DFT results

Sn3SSe5 [Cm], sheet, 1 layer
functional: r2SCAN+D3(BJ)
remark: doubtful
electron affinity: 5.17 eV